Simulation summary

When MnSiF6 in R-3, #148 is calculated with r2SCAN+U and HSE06, the frequency ω of the strongest infrared-active mode is 698 cm⁻¹, the IR intensity of the most intense mode is 1354 km/mol, the total IR intensity is 2876 km/mol and the highest LO frequency of the IR-active modes is 846 cm⁻¹.
When CrNbO4 in I41md, #109 is calculated with r2SCAN+U and HSE06, the frequency ω of the strongest infrared-active mode is 337 cm⁻¹, the IR intensity of the most intense mode is 2043 km/mol, the total IR intensity is 9271 km/mol and the highest LO frequency of the IR-active modes is 820 cm⁻¹.
When Sc2VMoO6 in R3, #146 is calculated with r2SCAN+U and HSE06, the frequency ω of the strongest infrared-active mode is 439 cm⁻¹, the IR intensity of the most intense mode is 3987 km/mol, the total IR intensity is 10501 km/mol and the highest LO frequency of the IR-active modes is 705 cm⁻¹.
When strontium fluorapatite (Sr5(PO4)3F) is calculated with DFT-r2SCAN, the frequency ω of the strongest infrared-active mode is 1017 cm⁻¹, the IR intensity of the most intense mode is 4411 km/mol, the total IR intensity is 11548 km/mol and the highest LO frequency of the IR-active modes is 1106 cm⁻¹.
We ran DFT-r2SCAN on SrBON in P21/c, #14 and found that its frequency ω of the strongest infrared-active mode is 1246 cm⁻¹, its IR intensity of the most intense mode is 633 km/mol, its total IR intensity is 3278 km/mol and its highest LO frequency of the IR-active modes is 1345 cm⁻¹.
We ran DFT-r2SCAN on Na4TeO5 in P-1, #2 and found that its frequency ω of the strongest infrared-active mode is 614 cm⁻¹, its IR intensity of the most intense mode is 501 km/mol, its total IR intensity is 3834 km/mol and its highest LO frequency of the IR-active modes is 706 cm⁻¹.
We ran r2SCAN+rVV10 and r2SCAN on CsPrS2 in R-3m and found that its frequency ω of the strongest infrared-active mode is 163 cm⁻¹, its IR intensity of the most intense mode is 1249 km/mol, its total IR intensity is 1583 km/mol and its highest LO frequency of the IR-active modes is 280 cm⁻¹.
When β′-MoO3 is calculated with DFT-r2SCAN, the frequency ω of the strongest infrared-active mode is 73 cm⁻¹, the IR intensity of the most intense mode is 2832 km/mol, the total IR intensity is 8895 km/mol and the highest LO frequency of the IR-active modes is 1013 cm⁻¹.